Simulation summary

According to DFT-r2SCAN, the 193Ir Mössbauer spectrum of RuIr3Ga4 (I4/mmm) has an average isomer shift relative to Ir metal of -1.15 mm/s.
According to DFT-r2SCAN, Ir-193 Mossbauer data on orthorhombic BaIr2Sn4 (Pnma, No. 62) has an average isomer shift relative to Ir metal of -0.36 mm/s.
At the DFT-r2SCAN level, Ir-193 Mossbauer data on orthorhombic La3Ir2Zn (Pnma, No. 62) shows an average isomer shift relative to Ir metal of 2.30 mm/s.
According to DFT-r2SCAN, Ir-193 Mossbauer data on orthorhombic Co2Rh3Ir3 (Immm, No. 71) has an average isomer shift relative to Ir metal of 0.55 mm/s.
According to DFT-r2SCAN, Ir-193 Mossbauer data on orthorhombic Ir4Cu2B3 (Amm2, No. 38) has an average isomer shift relative to Ir metal of -0.49 mm/s.
At the DFT-r2SCAN level, Ir-193 Mossbauer data on tetragonal Mg2RhIr5B2 (P4/mbm, No. 127) shows an average isomer shift relative to Ir metal of -0.14 mm/s.
According to DFT-r2SCAN, Ir-193 Mossbauer data on tetragonal Sr2Ir4Sn3Bi (P-4m2, No. 115) has an average isomer shift relative to Ir metal of -0.30 mm/s.
According to DFT-r2SCAN, the 193Ir Mössbauer spectrum of Y5ZrIr6 (Cmmm) has an average isomer shift relative to Ir metal of 1.36 mm/s.
According to DFT-r2SCAN, the 193Ir Mössbauer spectrum of Y3Ir3Ga (Cmcm) has an average isomer shift relative to Ir metal of 1.46 mm/s.
According to DFT-r2SCAN, Ir-193 Mossbauer data on monoclinic Hf4Ir3Pd (Pm, No. 6) has an average isomer shift relative to Ir metal of 1.77 mm/s.
At the DFT-r2SCAN level, Ir-193 Mossbauer data on hexagonal SrIr6Si4 (P-6m2, No. 187) shows an average isomer shift relative to Ir metal of -0.57 mm/s.
According to DFT-r2SCAN, Ir-193 Mossbauer data on orthorhombic Ir2Zn2B (Cmcm, No. 63) has an average isomer shift relative to Ir metal of -0.59 mm/s.